crystal, space group, case, functional, remark, result
NiSn6Bi, "C2/m, No. 12", -, GGA-PBEsol, -, density of states within about 0.4 eV of the Fermi level 0.468 states/eV per atom; shear modulus (Hill average) 10.77 GPa; Young's modulus (Hill average) 30.18 GPa; Poisson's ratio (Hill average) 0.401; longitudinal speed of sound in a polycrystal 3.010 km/s; transverse speed of sound in a polycrystal 1.222 km/s
Sr2GeNAs, "P2_1/m, No. 11", "(010) surface, 3.9 Å slab", LDA, -, electron affinity 2.75 eV
Ti6GaC, R-3, -, PET-OMat-S (machine-learned potential), -, formation energy -0.35 eV per atom
Pt3Zn2, -, "slab cut parallel to the (0001) plane, around 11 Å thick, {111} surface in the parent cubic setting, substitutional Ni on the outermost Pt sites", PBEsol+DMFT, -, largest lasting moment of a d shell in the paramagnet 0.207 μB; largest instantaneous moment of a d shell 0.965 μB; mass enhancement of the quasiparticles 1.786
ordered Ta2W0.5Mo2.5, "P4/mmm, No. 123", -, r²SCAN+SOC, -, density of states within about 0.2 eV of the Fermi level 0.530 states/eV per atom
CrPt5, -, "slab cut parallel to the (010) plane, ca. 12 Å thick, outermost platinum exchanged for iridium", GGA-PBEsol, -, magnetic moment 0.24 μB per atom
Cd2OS, "P3m1, No. 156", "neutral missing sulfur atom, 36-atom host supercell, chemical potentials taken from the elemental phases", r²SCAN+D4, -, formation energy 1.59 eV
Y2PtTe, -, "slab cut parallel to the (11-20) plane, ≈10-Å-thick layer, indices in the ordered crystal's lattice basis", r²SCAN, -, density of states within about 0.2 eV of the Fermi level 0.534 states/eV per atom
HfRh3Ge2, P63/mmc, "(10-10) surface, 3.7 Å film", HSE06, -, theoretical band gap 0.00 eV
ordered RbAu3Sn0.5Si0.5, "R3m, No. 160", -, TM, doubtful: the cell and its end members may not have kept one structure, energy of mixing from RbAu3Si and RbAu3Sn in the R3m structure -9.000 meV/atom
TaMoSe4, Cm, "sheet, 1 layer", r²SCAN+D3(BJ), -, formation energy -0.75 eV per atom
SrMo6Se8, R-3, "Te substituting for Se (3-fold site), 1 in 16", r²SCAN, -, lattice constant a 9.659 Å; lattice constant c 12.29 Å; mean distance from the doped site to its 3 nearest neighbours 2.673 Å; change in volume per atom 1.316 %
SrHfO3, Cmcm, "Ag substituting for Sr (4-fold site), 1 in 8", r²SCAN, -, net spin moment of the cell 1 μB; largest spin moment on one atom 0.331 μB
ordered MgS0.5Se0.5, "Pmmn, No. 59", "(010) surface, 21.3 Å slab", HSE06, -, electron affinity 2.68 eV
IrSF, "P3m1, No. 156", -, rVV10, -, lowest optical phonon at the zone centre (negative if imaginary) 221.8 cm⁻¹
Ti4Fe5Ga, "P4/mmm, No. 123", -, HSE06, -, theoretical band gap 0.00 eV
Hf3PTe3, "P2_1/m, No. 11", -, vdW-DF3-opt1, -, density of states within about 0.4 eV of the Fermi level 0.385 states/eV per atom
ZnHfO3, R3c, -, LDA, -, hole mass (harmonic mean over directions) 2.263 m_e
Pt3Ni5GeSi3, "Pm, No. 6", "neutral oxygen interstitial, 24-atom host supercell, chemical potentials taken from the elemental phases", LDA, doubtful: it includes the strain energy of another functional's geometry, formation energy -0.06 eV
Zr3Pd2Zn, "P4mm, No. 99", "neutral missing zinc atom, calculated in a cell of 24 atoms", HSE06, -, density of states within about 0.4 eV of the Fermi level 0.648 states/eV per atom
Mg2Al2Se5, "P-3m1, No. 164", -, HSE06+D3, -, theoretical smallest direct gap 2.193 eV
alpha-ditantalum carbide, "P-3m1, No. 164", "bismuth-for-tantalum substitution, 1/18 substitution", GGA-PBEsol, -, substitution energy 5.13 eV
Ti3Pt5, "P4/mmm, No. 123", "(110) surface, 4.7 Å slab", r²SCAN, -, surface energy 1.62 J/m²
SrLaAuGe, F-43m, -, r²SCAN+D3(BJ)+SOC, -, density of states within about 0.4 eV of the Fermi level 0.293 states/eV per atom